According to r2SCAN, Hf solute at the (10-12)[1-210] symmetrical tilt grain boundary in hcp Ru (on the most open Ru site of the GB, 1 solute/0.69 nm²) (remark: this method missed its lab check) has an impurity segregation energy with respect to the substitutional position in bulk Ru (negative = attractive) of -0.87 eV.